Calculated properties

When a neutral Zn monovacancy (V_Zn) (next to 6 Ga and 4 Zn) in LaZn5Ga7 (C2, monoclinic) (26-atom cell) is calculated with DFT-PBEsol, the density of states N(E) averaged over approximately E_F ± 0.4 eV is 0.357 states/eV per atom.
We ran PET-OMAD-S (machine-learned potential) on Li2AuSn2 (I41/amd) and found that its volume is 20.3 A^3/atom.
We ran DFT-PBEsol on Sc incorporated on the Nb sublattice (Sc_Nb) (8-fold site) in Mn5Si3-type pentaniobium trisilicide (1 in 20) and found that its density of states N(E) averaged over approximately E_F ± 0.4 eV is 0.748 states/eV per atom.
When Y4SeS2(11-20) (R-3m, rhombohedral) (7.7 Å film) is calculated with DFT (r2SCAN), the mean nearest-neighbor separation is 2.686 Å, the distance between the top and bottom atomic planes of the slab is 6.247 Å and the minimum interatomic distance is 2.600 Å.
When NiCu4Al2 (R3m, rhombohedral) is calculated with MACE-MPA-0 (machine-learned potential) (remark: without LO-TO splitting), the highest optical phonon frequency at Γ is 312 cm^-1.
We ran hybrid DFT (HSE06) on Sc4AsTe3 (I4/mmm, tetragonal) and found that its density of states N(E) averaged over approximately E_F ± 0.4 eV is 0.411 states/eV per atom.
When Ge substituting for Si in La3FeAl3Si2 (P31m) (1 in 6) is calculated with DFT (r2SCAN), the lattice parameter along the a axis is 7.162 Å, the lattice constant c is 4.404 Å, the mean dopant–neighbour distance over the 9 closest atoms is 3.041 Å and the ΔV_atom/V_atom is 0.370 %.
When a neutral O monovacancy (v_O) (4-fold site) in HfVO4 (P2/c, monoclinic) (24-atom cell) is calculated with hybrid DFT (HSE06) (remark: doubtful), the calculated widest gap in the density of states around E_F is 0.911 eV.
We ran DFT-PBEsol on HfTiNiSi3(010) (Amm2, orthorhombic) (7.4 Å film) and found that its mean nearest-neighbor separation is 2.399 Å, its distance between the top and bottom atomic planes of the slab is 5.888 Å and its minimum interatomic distance is 2.218 Å.
When Co3Al4 (C2/m, monoclinic) is calculated with MACE-MPA-0 (machine-learned potential), the volume is 12.9 A^3/atom.
We ran hybrid DFT (HSE06) on a neutral Te-on-Bi antisite defect (Te_Bi) in In4BiTe3 (I4/mmm, tetragonal) (32-atom cell, from the pure elements) (remark: doubtful: it includes the strain energy of another functional's geometry) and found that its E_f is -0.64 eV.
When C54-titanium disilicide is calculated with PBEsol+DMFT, the largest persistent d-electron local moment in the paramagnet is 0.065 μB and the largest instantaneous d-shell magnetic moment is 1.637 μB.
We ran DFT (r2SCAN) on Au incorporated on the Zn sublattice (Au_Zn) in TaNiCuZn (F-43m, cubic) (1 in 8) and found that its lattice parameter along the a axis is 5.961 Å, its mean dopant–neighbour distance over the 8 closest atoms is 2.649 Å and its ΔV_atom/V_atom is 0.815 %.
We ran N12 on Ba2ScFeO6 (Fm-3m, cubic) (remark: not the ground state) and found that its largest local spin magnetic moment μ_spin is 2.083 μB.
When ZrTi2Mn(110) (P4/mmm, tetragonal) (4.2 Å film) is calculated with DFT (LDA), the workfunction is 4.06 eV.
When W incorporated on the Ge sublattice (W_Ge) in GeAs2Te4 (R-3m, rhombohedral) (1 in 4) is calculated with MGGAC (remark: doubtful: the moment doesn't fit the electron count, so bands are partly filled on this k-mesh), the calculated occupied-unoccupied gap is 0.000 eV.
We ran r²SCAN+rVV10 on Ti4IrCo (P4/mmm) (remark: doubtful: it includes the strain energy of another functional's geometry) and found that its E_f is -0.52 eV per atom.
We ran r²SCAN+SOC on a neutral Pt vacancy in TaRu2Pt (P4/mmm) (32-atom cell, from the pure elements) (remark: doubtful: it includes the strain energy of another functional's geometry) and found that its E_f is 4.06 eV.
When HgInPSe(11-20) (R3m, rhombohedral) (10.5 Å film) is calculated with r²SCAN+SOC, the electron affinity is 4.45 eV.
We ran BLYP on B2 RhZn(110) (18.9 Å film) and found that its calculated electronic band gap is 0.00 eV.
We ran optPBE-vdW on In incorporated on the Zn sublattice (In_Zn) in LaPdZnGe2 (I-4m2, tetragonal) (1 in 5) and found that its density of states N(E) averaged over approximately E_F ± 0.4 eV is 0.285 states/eV per atom.
When a neutral Co monovacancy (V_Co) (next to 4 B, 4 Co and 7 Fe) in Fe5Co3B4 (Cm, monoclinic) (36-atom cell) is calculated with DFT (r2SCAN), the mean outward NN displacement Δr around the defect is -0.040 Å and the greatest distance moved by any host atom is 0.148 Å.
We ran BEEF-vdW on Nb incorporated on the Hf sublattice (Nb_Hf) (site 1 of 2) in ordered Hf0.8Zr0.2S2 (P-3m1, trigonal) (1 in 12) and found that its calculated occupied-unoccupied gap is 0.000 eV.
We ran DFT (r2SCAN) on BaSr4Ca8(110) (C2/m, monoclinic) (15.5 Å film) and found that its calculated electronic band gap is 0.00 eV.